H-covered Si(111), reaction AsH3(g) + H* → AsH2* + H2(g) (exchange with a surface group; the two bonds swap partners) at a surface Si atom, 1.15 nm² cell by HSE06-D3(BJ)//r2SCAN+rVV10 with a ωB97M-V cluster correction (remark: not checked against measurements) -> E(TS) − E(adsorbed reactants) 2.31 eV, relative energy of the TS (separated reactants = 0) 2.11 eV, reverse barrier height measured from the adsorbed product state 2.61 eV, effective activation barrier E_eff (maximum height of any state above any preceding state, desorption included) 2.31 eV
Ge(100)-(2×1):H with one H per dimer atom, reaction Ge-H* + SiH3Me → Ge-SiH2Me* + H2 (SiH3Me = methylsilane), 1.28 nm² periodic slab model by optB88-vdW//r2SCAN+rVV10 (remark: r2SCAN+rVV10 missed its lab check on barriers; other bonds change too) -> E_TS − E_IS, with the adsorbed state as initial state (IS) 1.50 eV, E_TS − E(separated reactants) 1.18 eV
amorphous SiO2 with 4.1 F per nm², etch step (*O)2SiF2 + Cl(g) → (*O)SiClF2 + *O• (Cl• breaking the Si-O back bond, from the Si side; once the site has reacted with 1 HF), at a site where one Si atom starts bonded to F at 1.56, F at 1.57, O at 1.60, O at 1.60 Å, 1.45 nm² cell by HSE06-D3(BJ)//r2SCAN+rVV10 (remark: this method missed its lab check on barriers; one patch of a glass that a learned potential made; one site of one small amorphous model; semilocal DFT tends to lower or remove radicals' barriers; the surface is metastable, as it has a lower form) -> forward activation barrier starting from the adsorbed reactant 1.28 eV, barrier height for the reverse reaction 0.06 eV, effective barrier, defined as the largest rise from any state to a later state 1.28 eV
Ru(0001) surface, no adsorbates or surface termination groups, reaction RuCp2 → Ru(C5H5)* + C5H5* (dissociative adsorption), 1.01 nm² simulation cell by RPBE//r2SCAN+rVV10 (remark: r2SCAN+rVV10 missed its lab check on barriers; a higher saddle may lie on the way; crowded by its periodic images; the saddle covers only a later part of the step; the saddle may be that of another motion) -> barrier height with respect to the start of the path 0.11 eV, saddle-point energy relative to the separated reactants 0.07 eV, reverse activation barrier E_a(rev) 0.71 eV
H-terminated AlN(000-1), reaction H* + H* → H2(g) (recombinative desorption) at two neighbouring top atoms (N-H and N-H), 3/4 ML H, 1.00 nm² supercell by RPBE//r2SCAN+rVV10 (remark: r2SCAN+rVV10 missed its lab check on barriers; a spin crossing wasn't calculated; its electronic state is in doubt; the path was followed in a higher electronic state) -> activation energy E_a 5.13 eV, reverse reaction barrier relative to the adsorbed product state 0.58 eV
non-crystalline SiO2 with 1 mol of OH per 6 mol of Si (simulation cell Si36O75H6), reaction Si-OH + HF → Si-F + H2O of one molecule with one Si-OH bond, at the bond with the lowest TS energy found by rev-vdW-DF2 on r2SCAN+rVV10 geometries (remark: barely checked against measurements; the glass is a bond-switching model; probably about 0.2 eV too low, to judge by coupled cluster on molecules) -> activation energy relative to the molecule's lowest-energy state next to the bond 0.85 eV
Si(001)-(2×1) with all other surface sites capped by Cl, reaction C2H4(g) → C2H4* (addition to dangling bonds; one C atom bonds to each site) at the two atoms of one dimer (bare Ge and bare Ge), 2.36 nm² simulation cell by r2SCAN+rVV10 (remark: this method missed its lab check on barriers) -> surface reaction barrier from the adsorbed reactant, E_act 0.27 eV, saddle-point energy relative to the separated reactants -0.73 eV, reverse activation barrier E_a(rev) 1.04 eV
stepped 4H-SiC(0001) surface with bilayer steps, H-terminated except at the reaction site, reaction PH3(g) → PH2* + H* (dissociative adsorption; PH2 goes to the Si atom and H to the C atom) at an atom of a step's edge and a top atom bonded to it (bare C and bare Si), 2.62 nm² simulation cell by ωB97M-V//r2SCAN+rVV10 (remark: r2SCAN+rVV10 missed its lab check on barriers) -> surface reaction barrier from the adsorbed reactant, E_act 0.87 eV, saddle-point energy relative to the separated reactants -0.19 eV, reverse activation barrier E_a(rev) 3.04 eV
W(110) whose terrace holds 8.0 F atoms per nm², etch step *WF5 + *F → WF6(g) (the W is an adatom, and takes F from the terrace), in-plane supercell area: 1.13 nm2 by rev-vdW-DF2//r2SCAN+rVV10 (remark: not checked against measurements; a higher saddle may lie on the way) -> energy barrier 1.54 eV, activation energy of the reverse reaction, measured from the adsorbed products 0.08 eV, max_(i<j) (E_j − E_i) along the reaction path, including desorption 2.55 eV
Ge0.875Sn0.125(001)-(2×1) with H background coverage around the reaction site, fully strained to Ge (−1.9%), reaction Ge2H6(g) → GeH3* + GeH3* (dissociative adsorption) at the two atoms of one dimer (bare Ge and bare Ge), 2.56 nm² simulation cell by HSE06-D3(BJ)//r2SCAN+rVV10 (remark: r2SCAN+rVV10 missed its lab check on barriers; one random arrangement of the alloy) -> surface reaction barrier from the adsorbed reactant, E_act 0.54 eV, saddle-point energy relative to the separated reactants -0.20 eV, reverse activation barrier E_a(rev) 2.03 eV, energetic span of the reaction path (largest rise from any state to a later one) 0.54 eV
β-Si3N4(0001) slab capped with 6.0 OH/nm² and 6.0 NH/nm², etch step (*N)2(*NH)Si(OH) + H2O(g) → (*N)2Si(OH)2···*NH2 (H2O adding across the Si-N back bond (to *NH)), lateral cell size: 1.50 nm² by HSE06-D3(BJ)//r2SCAN+rVV10 with a CCSD(T) cluster correction (remark: r2SCAN+rVV10 missed its lab check on barriers; the surface is metastable, as it has a lower form) -> E(TS) − E(adsorbed reactants) 2.16 eV, relative TS energy (separated reactants = 0) 1.62 eV, backward barrier 0.59 eV
unterminated amorphous Al2O3, reaction HfCl4 → HfCl3* + Cl* (dissociative adsorption), computational cell spanning 1.11 nm^2 by HSE06-D3(BJ)//r2SCAN+rVV10 (remark: r2SCAN+rVV10 missed its lab check on barriers; one patch of a glass that a learned potential made) -> E(TS) − E(adsorbed reactants) 0.11 eV, relative energy of the TS (separated reactants = 0) -3.14 eV, reverse activation barrier E_a,r 0.30 eV
hydroxylated m-ZrO2(-111) with 4.5 × 10¹⁴ bridging OH/cm², reaction O-H* + MoOF4 → O-MoF4(OH)*, 1.33 nm² periodic slab model by r2SCAN+rVV10 (remark: this method missed its lab check on barriers; includes a rearrangement of the surface; other bonds change too) -> E_TS − E_IS, with the adsorbed state as initial state (IS) 1.53 eV
bare amorphous HfO2, ligand transfer O* + SO2Cl2 → O-SO2Cl* + Cl*, which hands Cl to a top Hf atom (originally bonded to 5 O), 1.19 nm² cell by RPBE//r2SCAN+rVV10 (remark: not checked against measurements; one patch of a glass that a learned potential made; this method's largest rise lies between other states) -> forward activation barrier starting from the adsorbed reactant 0.39 eV, transition-state energy vs. reactants at infinite separation 0.55 eV, barrier height for the reverse reaction 1.93 eV, effective barrier, defined as the largest rise from any state to a later state 0.92 eV
amorphous Ta2O5 with 4.7 OH per nm², reaction Hf(NEtMe)4 → Hf(NEtMe)3* + NEtMe* (Hf(NEtMe)4 = tetrakis(ethylmethylamido)hafnium), 1.27 nm² cell by optB88-vdW//r2SCAN+rVV10 (remark: r2SCAN+rVV10 missed its lab check on barriers; crowded by its periodic images; one patch of a glass that a learned potential made; other bonds change too; the slab has a lower form) -> E_TS − E_IS, with the adsorbed state as initial state (IS) 0.66 eV